Simulation summary

LDA+SOC run on GaS, sheet, two layers, parallel, S over Ga finished: theoretical Eg^dir = 2.038 eV